Compound & Space group & experiment & Method & Remark & Computed band gap [eV] \\
\hline
C$_{16}$H$_{12}$O$_3$ & P2$_1$, monoclinic & - & HSE06 & - & 2.48 \\
LiSrVF$_6$ & P312, trigonal & - & HSE06 & - & 3.70 \\
Cs2Sn2ICl5 & Amm2 & - & HSE06 & - & 1.55 \\
PuCl$_4$F & I4/m, tetragonal & - & r2SCAN+rVV10 & - & 1.11 \\
Cs3Pt2O4 & Cmcm & - & HSE06 & - & 1.11 \\
Rb$_2$SmAcTe$_4$ & P2/m, monoclinic & - & HSE06 & 4f levels left out & 2.19 \\
SrHfO$_3$ & R$\bar{3}$c, rhombohedral & SrHfO3 (cubic perovskite, Pm-3m): band gap 6.1 eV & HSE06 & - & 5.77 \\
Mn2Rh & Pnma & - & r²SCAN & - & 0.00 \\
Nb$_6$AlTe & Pm$\bar{3}$, cubic & - & r²SCAN & - & 0.00 \\
Cs2CaHgCl6 & Fm-3m & - & HSE06 & - & 4.05 \\
Ba$_3$CuPaS$_6$ & Cc, monoclinic & - & r2SCAN+rVV10 & - & 1.79 \\
Y2SbP & R-3m & - & r2SCAN+rVV10 & - & 0.00 \\